Calculated properties

aqueous conversion of [WO2(C2H4O2)(OH)(H2O)]⁻ (distorted octahedral, singlet, ligand bound by 2 alcohol O) to [WO2(C2H4O2)(OH)]⁻ (trigonal bipyramidal, singlet, ligand bound by 2 alcohol O), balanced by liquid water; ligand, in any protonation state: ethylene glycol by LC-ωPBE-D3(BJ)/SMD//B3LYP-D4 with no outer waters (remark: not checked against measurements) => standard Gibbs energy change at 25 °C -13.8 kJ/mol
NTa2 [P-31m], Ge_i by RPBE on r²SCAN geometries (remark: not checked against measurements; a lower, disordered structure isn't counted; it pushes an atom of N off its site) => solution energy (against bulk Ge) 5.27 eV
rock salt Al0.75Sc0.25N with C on 2.08% of the anion sites and O on 2.08% of the anion sites, stress-free, Al36Sc12CN46O SQS supercell, one configuration by HSE06 on r²SCAN+rVV10 geometries (remark: not checked against measurements) => highest filled level relative to the wurtzite phase's (aligned at the anions) 0.43 eV, lowest empty level relative to the wurtzite phase's (aligned at the anions) -0.59 eV
indium zinc oxide (amorphous, 1 In per 2 Zn), O atom (bonded to 2 In and 1 Zn; 2.68 Å from the defect) at interstitial H (charge -1; as a hydroxyl; nearest metals Zn at 2.3 Å, In at 2.4 Å, Zn at 2.5 Å, Zn at 2.6 Å and In at 3.1 Å) by r2SCAN (remark: not checked against measurements; a learned potential made the glass; it may ionize in a larger cell; metals trap two of the electrons, and in HSE06 such forms are almost never as stable as charge +1; includes a lasting rearrangement of the glass; without the cell's charged background, about 0.2 eV higher per unit of positive charge; with the core hole its sign may differ) => initial-state O 1s binding-energy shift (relative to its element's mean in the defect-free film) -0.14 eV, initial-state O 1s binding-energy shift (relative to the same atom without the defect) 0.34 eV
a bilayer of GaSe-type In2SSe (Se-In-In-S from the bottom) on GaSe-type In2SSe (S-In-In-Se from the bottom) midway between AbbA BccB and AbbA CaaC stacking, sites lettered from the bottom, anions in capitals by optB86b-vdW (remark: not checked against measurements; sensitive to the choice of valence shells) => energy relative to AbbA BccB stacking 17.78 meV per unit cell, interlayer spacing between the facing atomic planes 3.170 Å
Si–Si bond cleavage in the silicon cluster model SiH3-SiH3 by OH⁻ in aqueous solution, 1 explicit waters beyond the reactants, c(etchant) = 1 mol/L, associative by ωB97M-V/SMD//B3LYP-D4 (remark: this method missed its lab check; with so few waters the barrier may be far off) => gas-phase electronic part of the Gibbs energy barrier at 25 °C -95.4 kJ/mol, continuum solvation part of the Gibbs energy barrier at 25 °C 83.9 kJ/mol, zero-point part of the Gibbs energy barrier at 25 °C 7.9 kJ/mol, thermal enthalpy part of the Gibbs energy barrier at 25 °C -0.5 kJ/mol, entropic (-TΔS) part of the Gibbs energy barrier at 25 °C 39.3 kJ/mol
MgO, B_Mg–B_Mg pair, charge -1, spin 1/2, about C2v symmetry, nucleus: Mg with 6 O at 2.03 to 2.18 Å, 2.67 Å from the atom with the most spin, mean of 4 alike by r²SCAN on HSE06 geometries => quadrupole coupling eQVzz/h of ²⁵Mg 5.80 MHz, net spin on the atom (in its Voronoi cell) 0.002 electrons
HfZrO4 [Pc], Sc on Hf's site next to a vacancy of O, polar orthorhombic phase, Hf and Zr in alternate (001) planes, charge +2, spin 1/2, on the O site with 2 Hf and 1 Zr at a mean 2.11 Å, about C1 symmetry, nucleus: O with 2 Hf at 2.14 to 2.21 Å and 2 Zr at 2.20 to 2.22 Å, 2.72 Å from the atom with the most spin by DD-PBE0 on HSE06 geometries => isotropic ¹⁷O hyperfine coupling a -1.61 MHz, axial ¹⁷O hyperfine coupling b (A∥ = a + 2b) -3.73 MHz, quadrupole coupling eQVzz/h of ¹⁷O -1.65 MHz, net spin on the atom (in its Voronoi cell) 0.018 electrons
a 5-atom W cluster on bare GaN(10-10), lowest form found, unreacted with the surface by r²SCAN+rVV10 (remark: this method missed its lab check; the intact adatom is only metastable; a larger cell may hold a lower, longer shape; rests on an intact structure that is metastable against reacting with the surface; the program warned about an electronic state) => binding energy per atom against isolated adatoms (positive if bound) 1.45 eV, energy to detach one atom as an isolated adatom 2.07 eV
dangling bond of N3≡Ga• type near the SiO2 interface with both polar faces of Al0.25Ga0.75N, 0.6 Å into the Al0.25Ga0.75N from interface 1, the metal face, (0001), of Al0.25Ga0.75N against SiO2, total charge 0, reaction: among the atoms of Ga• + NH3, a step that breaks N-H and forms Ga-H by r2SCAN (remark: one path at one site in one model; not checked against measurements) => reaction energy (final less initial state) 1.27 eV
zeta-Nb2O5, F_i by HSE06 (remark: a lower state may be missing; the host's gap is unsure; the guest may have taken a host atom's site; this method missed its lab check) => transition level above valence band (+4/+2) 1.24 eV, transition level below conduction band (+4/+2) 2.84 eV, transition level above valence band (+2/+1) 2.01 eV, transition level below conduction band (+2/+1) 2.07 eV, transition level above valence band (+1/-1) 2.18 eV, transition level below conduction band (+1/-1) 1.90 eV
4H-CSi, Si_C–Cl_C pair, 4H polytype, charge +3, on the C site with 4 Si at 1.89 Å, atom: C with 4 Si at 1.82 to 1.91 Å, 3.2 Å from the defect by HSE06 ΔSCF on r²SCAN geometries (remark: such values missed their lab check) => core-level C 1s binding-energy shift (relative to the same site in the perfect crystal) 1.40 eV, core-level C 1s binding-energy shift (relative to the mean over C's sites in the perfect crystal) 1.38 eV
HNMe2 adsorbed on fluorinated monoclinic ZrO2(001), with 7.5 bridging F per nm², non-dissociative adsorption, θ = 0.93 nm⁻² by r²SCAN+rVV10 => deformation energy of the surface 0.27 eV, deformation energy of the adsorbate 0.04 eV, interaction energy of the deformed adsorbate and surface -2.00 eV, nonlocal dispersion term of the adsorption energy -0.32 eV
a free-standing (-111) film of 6 cation layers cut from monoclinic (P21/c) HfO2, with 2 H2O taken up on each face, doped with 1 Al for Hf and 1 interstitial H per 44 Å² cell, dopants in the second cation layer by one-shot HSE06 on r²SCAN+rVV10 orbitals and geometries (remark: the same calculation in r2SCAN+rVV10 missed its lab check) => segregation energy from the film's middle (negative if favorable) -0.082 eV per Al
amorphous multicomponent oxide with In, Ga and Zn cations in a mole ratio of 5:1:3, In atom (bonded to 5 O; 2.30 Å from the defect) at an O vacancy (charge +2; the missing O was bonded to 2 In and 2 Zn; nearest metals In at 2.3 Å, In at 2.5 Å, Zn at 2.5 Å, Zn at 2.7 Å and Zn at 2.8 Å) by LAK on r²SCAN geometries (remark: such values missed their lab check, which had only other elements; a learned potential made the glass; includes a lasting rearrangement of the glass; the sign means little, as η is near 1) => quadrupole coupling C_Q of ¹¹⁵In 185 MHz
attack of aqueous HF on Si(SiH3)3–H (molecular model of Si) with Si–H bond rupture, 6 added explicit waters, c(etchant) = 1 mol/L, along the associative path by PBE0-D3(BJ)/SMD//B3LYP-D4 (remark: this method missed its lab check) => Gibbs energy of the reactant complex relative to the separated reactants (25 °C) 27.6 kJ/mol, Gibbs energy of the intermediate relative to the separated reactants (adduct, 25 °C) 88.2 kJ/mol, Gibbs energy of the second transition state relative to the separated reactants (Si-H breaks and H transfer, 25 °C) 92.1 kJ/mol, Gibbs energy of the product complex relative to the separated reactants (25 °C) 0.0 kJ/mol
CH4 adsorbed on α-cristobalite SiO2(101) with 4.9 Cl per nm², coverage 0.61 per nm², intact by ωB97M-V//r²SCAN+rVV10 (remark: not checked against measurements) => adsorption energy (negative if bound) -0.16 eV
adsorbate-free β-Ga2O3(010), surface O atom (bonded to Ga, and to Hf of the adsorbate; 0.8 Å above the adsorbate-free surface's top heavy atom) beside the adsorbed product of the step Hf(NMe2)4 → Hf(NMe2)3* + NMe2*, adsorbate coverage of 0.73 per nm² by r²SCAN+rVV10 (remark: the surface is metastable, as it has a lower form; the product may have lower forms) => bond length O-Ga 1.84 Å, bond length O-Hf (to the adsorbate) 1.89 Å
bare wurtzite ZnO(10-10), ordered monolayer of the phosphonic acid C11H25O4P (R-PO(OH)2 → RPO3H* + H*, R = 11-hydroxyundecyl, H* on a surface anion), 2.98 molecules per nm², 1 per cell by rev-vdW-DF2 (remark: not checked against measurements) => reaction energy per molecule (from the uncoated surface and the gas, negative if favourable) -4.02 eV, reaction energy per area (from the uncoated surface and the gas, negative if favourable) -12.0 eV/nm²
indium zinc oxide (amorphous, 5 In per 1 Zn), O atom (bonded to 3 In; 3.00 Å from the defect) at an O vacancy (charge +2; the missing O was bonded to 4 In; nearest metals In at 2.4 Å, In at 2.4 Å, In at 2.5 Å, In at 2.6 Å and Zn at 3.7 Å) by r2SCAN (remark: not checked against measurements; a learned potential made the glass; without the cell's charged background, about 0.2 eV higher per unit of positive charge; with the core hole its sign may differ) => initial-state O 1s binding-energy shift (relative to its element's mean in the defect-free film) -0.38 eV, initial-state O 1s binding-energy shift (relative to the same atom without the defect) 0.17 eV
amorphous multicomponent oxide with In, Ga and Zn cations in a mole ratio of 2:3:1, O atom (bonded to 2 In and 1 Ga; to 2 In, 1 Ga and 1 Zn without the defect; 2.85 Å from the defect) at an O vacancy (charge 0; the missing O was bonded to 2 In, 1 Ga and 1 Zn; nearest metals Zn at 1.4 Å, In at 1.8 Å, In at 2.3 Å, Ga at 2.7 Å and Ga at 3.8 Å) by HSE06 on r²SCAN geometries (remark: such values missed their lab check; a learned potential made the glass) => quadrupole coupling C_Q of ¹⁷O 4.83 MHz
adsorbed CH2OH on Ir(211) with preadsorbed CH2CHCH2 at 1.8 per nm², lateral cell area: 1.09 nm² by rev-vdW-DF2 => shortest bond from adsorbate C to surface Ir 2.07 Å, shortest bond from adsorbate O to surface Ir 2.25 Å, C-H bond length within the adsorbate 1.10 Å, C-O bond length within the adsorbate 1.47 Å, O-H bond length within the adsorbate 0.99 Å
gaseous MoO2MeCl, name: chloro(methyl)dioxomolybdenum by binary-encounter-Bethe (BEB) theory on G0W0 levels//ωB97X-D3(BJ) (remark: not checked against measurements) => peak total electron-impact ionization cross section 13.6 Å², electron energy at the peak of the ionization cross section 82 eV
gas-phase reaction MoOClI3 + HI → MoOI4 + HCl by transition-state theory with Eckart tunneling on PBE0-D3(BJ)//ωB97X-D3(BJ) (remark: the same calculation in ωB97M-V missed its lab check on rates; part of the path wasn't followed, so the barrier may be higher) => log10 of the rate constant in cm³ molecule⁻¹ s⁻¹ (100 °C, high-pressure limit) -18.4, log10 of the rate constant in cm³ molecule⁻¹ s⁻¹ (200 °C, high-pressure limit) -17.5, log10 of the rate constant in cm³ molecule⁻¹ s⁻¹ (300 °C, high-pressure limit) -16.9, log10 of the rate constant in cm³ molecule⁻¹ s⁻¹ (400 °C, high-pressure limit) -16.5